Computed values

Formula & Functional & Remark & Bond dissociation energy (BDE) at 0 K [eV] \\
\hline
cleavage of the Ge(NH2)2–F bond in gas-phase GeF(NH2)2 & r²SCAN-D4//ωB97X-D3(BJ) & not checked against measurements & 3.44 \\
the gas-phase dissociation SeEtCl → SeCl + C2H5 & CCSD(T)//ωB97X-D3(BJ) & not checked against measurements & 2.61 \\